{"formula": "Si(100)-(2×1):Cl with one Cl on each dimer atom", "case": "etch step (*Si)SiCl3 + HCl(g) → *SiH + SiCl4(g) (HCl breaking the last Si-Si back bond; once the site has reacted with 2 Cl2; Ge in place of one of the site's Si neighbours), 1.18 nm^2 surface supercell", "xc": "rev-vdW-DF2//r²SCAN+rVV10", "remark": "not checked against measurements; includes the strain of a crowded layer; other bonds change too", "reaction energy (from the separated reactants to the separated products) [eV]": -2.70, "reaction energy (from the separated reactants to the adsorbed products, before desorption) [eV]": -3.01, "desorption energy of the gaseous product [eV]": 0.31}